With PBEsol, we obtain for Nb on the Ti site in TiRuSi (#62) (sublattice concentration 1/8) a substitution energy of 0.43 eV.

Calculations on Sb on the Ge site in Sr<sub>2</sub>Rh<sub>5</sub>Ge<sub>4</sub> (#69) (sublattice concentration 1/12) with HSE06 yield a substitution energy of -0.20 eV.

Calculations on O on the N site (site 3 of 3) in Hf<sub>5</sub>NbN<sub>6</sub> (#187) (sublattice concentration 1/24) with HSE06 yield a substitution energy of -0.99 eV.

With r2SCAN+D3(BJ), we obtain for N on the S site (site 2 of 6) in NbW<sub>3</sub>S<sub>6</sub>Te<sub>2</sub> (#156) (sublattice concentration 1/18) a substitution energy of 1.89 eV.

Calculations on In substituting for Al (site 1 of 2) in W3Mo3Al2 (Pmm2) (1 in 8) with r²SCAN yield a substitution energy of 1.79 eV.

With rVV10, we obtain for Pb substituting for In in Ge2BiInTe5 (P3m1) (1 in 4) a substitution energy of -0.06 eV.

With optB86b-vdW, we obtain for Ge substituting for Al (14-fold site) in Fe4Al3Si (P4/mmm) (1 in 12) (remark: doubtful: it includes the strain energy of another functional's geometry) a substitution energy of 0.35 eV.

With r²SCAN, we obtain for Se on the S site (site 6 of 8) in HfSn<sub>2</sub>PtS<sub>8</sub> (#156) (sublattice concentration 1/24) (remark: doubtful: it includes the strain energy of another functional's geometry) a substitution energy of 0.19 eV.

With PBEsol, we obtain for Zn on the Bi site (site 2 of 2) in triclinic bismuth orthotantalate (sublattice concentration 1/4) a substitution energy of 2.13 eV.

Calculations on In on the Ge site (next to 1 Ge and 3 P) in Ge<sub>3</sub>AsP<sub>2</sub> (#12) (sublattice concentration 1/18) with HSE06+D3(BJ) (remark: doubtful: it includes the strain energy of another functional's geometry) yield a substitution energy of 0.36 eV.

Calculations on N on the O site in pyrite iridium(IV) oxide (sublattice concentration 1/16) with HSE06 yield a substitution energy of 1.88 eV.

Calculations on Al on the Co site in Sc<sub>4</sub>IrCo<sub>2</sub> (#166) (sublattice concentration 1/8) with r²SCAN yield a substitution energy of -0.62 eV.

Calculations on Zr on the La site in LaAu<sub>3</sub>As<sub>2</sub> (#2) (sublattice concentration 1/4) with PBEsol yield a substitution energy of 2.21 eV.

Calculations on Te on the Cu site in 2H delafossite copper aluminum dioxide (sublattice concentration 1/8) with WC (remark: doubtful: it includes the strain energy of another functional's geometry) yield a substitution energy of 0.34 eV.

Calculations on Mo on the Hf site (next to 3 C and 3 N) in Hf<sub>2</sub>ZrC<sub>2</sub>N (#156) (sublattice concentration 1/8) with r²SCAN yield a substitution energy of 3.11 eV.

Calculations on Re on the Mn site (site 2 of 3) in TaMn<sub>5</sub>Al<sub>4</sub> (#123) (sublattice concentration 1/20) with r²SCAN (remark: doubtful: the cells may be in different spin or electronic states, so their differences needn't come from the stated change) yield a substitution energy of -0.53 eV.

Calculations on Sn substituting for Nb in KNbO3 (Amm2) (1 in 8) with r²SCAN yield a substitution energy of 6.17 eV.

Calculations on Se on the P site in BaPdCu<sub>5</sub>P<sub>2</sub> (#123) (sublattice concentration 1/8) with r²SCAN yield a substitution energy of -0.19 eV.

Calculations on F on the O site (6-fold site) in tetragonal strontium titanium trioxide (sublattice concentration 1/24) with SOGGA (remark: doubtful: it includes the strain energy of another functional's geometry) yield a substitution energy of -0.51 eV.

Calculations on Sr on the Mg site in Mg<sub>2</sub>RuH<sub>4</sub> (#63) (sublattice concentration 1/16) with r2SCAN+D3(BJ) yield a substitution energy of 0.22 eV.

Calculations on Ga substituting for Co (6-fold site) in Ti4Co7Ge6 (Im-3m) (1 in 14) with optB88-vdW (remark: doubtful: it includes the strain energy of another functional's geometry) yield a substitution energy of 3.19 eV.

Calculations on an O_N center (site 3 of 3) in PbN3Br (#62) (sublattice concentration 1/24) with r²SCAN yield a substitution energy of 0.50 eV.

Calculations on Ni substituting for As in Sr5BiAs2 (Fmmm) (1 in 8) with HSE06 (remark: doubtful: the cells may be in different spin or electronic states, so their differences needn't come from the stated change) yield a substitution energy of 3.11 eV.

With HSE06, we obtain for Zr on the Ga site in zinc-blende gallium mononitride (sublattice concentration 1/16) (remark: doubtful: it includes the strain energy of another functional's geometry) a substitution energy of 0.36 eV.